B2BrI5 (Pm); rVV10 (remark: doubtful); hole mass (harmonic mean over directions) 1.405 m_e
B₃N₂P (I4̄m2, #119); GGA-PBEsol (remark: doubtful); hole mass (harmonic mean over directions) 0.271 m_e
KRb3Br4F4 (Amm2); GGA-PBEsol; hole mass (harmonic mean over directions) 2.178 m_e; shear modulus (Hill average) 8.18 GPa; Young's modulus (Hill average) 21.81 GPa; highest zone-centre vibration of the computed cell 299.7 cm⁻¹; Poisson's ratio (Hill average) 0.333; longitudinal speed of sound in a polycrystal 2.960 km/s
HfZr3O8 (C222); WC (remark: doubtful); hole mass (harmonic mean over directions) 1.775 m_e
Mg₂ScNbO₆ (magnesium scandium niobium oxide) (R3, #146); MVS; hole mass (harmonic mean over directions) 2.044 m_e
SnHf₂SiO₈ (I4̄m2, #119); revTPSS (remark: doubtful); hole mass (harmonic mean over directions) 3.754 m_e
Zn4Se2STe (Cm); GGA-PBEsol; hole mass (harmonic mean over directions) 0.265 m_e; shear modulus (Hill average) 27.53 GPa; Young's modulus (Hill average) 71.98 GPa; highest zone-centre vibration of the computed cell 289.8 cm⁻¹; energy of mixing from Zn4S3Te and Zn4Se3Te in the Cm structure 5.327 meV/atom; Poisson's ratio (Hill average) 0.307
Zn₂MgS₂Se (Imm2, #44); GGA-PBEsol; hole mass (harmonic mean over directions) 0.445 m_e; shear modulus (Hill average) 24.88 GPa; Young's modulus (Hill average) 66.36 GPa; Poisson's ratio (Hill average) 0.333; longitudinal speed of sound in a polycrystal 5.072 km/s